Calculations on the transition state in the aqueous cleavage of the Sc-N bond of Sc(OH)2(H2O)-NHSc(OH)2(H2O) (a cluster model of ScN) by water (3 further explicit waters, in pure water, hydrolysis; at this point: Sc-N breaks and H transfer) with ωB97M-V/SMD//B3LYP-D4 yield a Sc-N Wiberg bond order (bond to the leaving group) of 0.13, a net atomic charge of the scandium centre from intrinsic atomic orbitals of 1.36 e and an IAO charge q(N) of the leaving atom of -1.02 e.
Calculations on the second transition state in the aqueous cleavage of the Sc-N bond of Sc(OH)2(H2O)-NHSc(OH)2(H2O) (a cluster model of ScN) by H2O2 (keeping its O-O bond) (3 further explicit waters, etchant at 1 mol/L, a path on which the metal first binds the new group; at this point: H transfer) with ωB97M-V/SMD//B3LYP-D4 yield a Sc-N Wiberg bond order (bond to the leaving group) of 0.45, a net atomic charge of the scandium centre from intrinsic atomic orbitals of 1.36 e and an IAO charge q(N) of the leaving atom of -1.01 e.
With ωB97M-V/SMD//B3LYP-D4, we obtain for the second activated complex formed when an aqueous HF₂⁻ ion cleaves the scandium–nitrogen bond of the ScN model compound Sc(OH)₂(H₂O)-NHSc(OH)₂(H₂O) (3 further explicit waters, etchant at 1 mol/L, a path on which the metal first binds the new group; at this point: Sc-F forms) a Sc-N Wiberg bond order (bond to the leaving group) of 0.52, a net atomic charge of the scandium centre from intrinsic atomic orbitals of 1.44 e, an IAO charge q(N) of the leaving atom of -1.02 e and a Wiberg bond order (WBO) of the forming scandium–fluorine bond of 0.09.
Calculations on the first transition state in the aqueous cleavage of the Sc-N bond of Sc(OH)2(H2O)-NHSc(OH)2(H2O) (a cluster model of ScN) by H2O2 (keeping its O-O bond) (3 further explicit waters, etchant at 1 mol/L, a path on which the metal first binds the new group; at this point: Sc-O forms) with ωB97M-V/SMD//B3LYP-D4 yield a Sc-N Wiberg bond order (bond to the leaving group) of 0.45, a net atomic charge of the scandium centre from intrinsic atomic orbitals of 1.38 e, an IAO charge q(N) of the leaving atom of -1.01 e and a Wiberg bond order (WBO) of the forming scandium–oxygen bond of 0.06.
Calculations on the transition state in the aqueous cleavage of the Sc-N bond of Sc(OH)2(H2O)-NHSc(OH)2(H2O) (a cluster model of ScN) by acid hydrolysis with H3O⁺ (3 further explicit waters, etchant at 1 mol/L, hydrolysis; at this point: Sc-N breaks and H transfer) with ωB97M-V/SMD//B3LYP-D4 yield a Sc-N Wiberg bond order (bond to the leaving group) of 0.12, a net atomic charge of the scandium centre from intrinsic atomic orbitals of 1.39 e and an IAO charge q(N) of the leaving atom of -1.03 e.